| Compound | Space group | Functional | E_form [eV/atom] |
|---|---|---|---|
| Sm3SbO3 | C2/m | r2SCAN+rVV10 | -3.09 |